First-principles data

compound, space group, functional, result
SnTi3O, "Cmcm, #63", DFT-r2SCAN, EFG V_zz (Sn) 18.9 ×10²¹ V/m²; asymmetry parameter η of the Sn EFG tensor 0.26; EFG V_zz (O) -1.36 ×10²¹ V/m²; asymmetry parameter η of the O EFG tensor 0.38; magnitude of the O quadrupole coupling constant 0.841 MHz; position of the highest-frequency peak in the oxygen NQR spectrum 0.246 MHz
YSc2AgN, P4/mmm, DFT-r2SCAN, Y 4d partial density of states at the Fermi level per eV per Y atom 0.73; Sc 3d partial density of states at the Fermi level per eV per Sc atom 0.84; Ag 4d partial density of states at the Fermi level per eV per Ag atom 0.078; N 2p partial density of states at the Fermi level per eV per N atom 0.018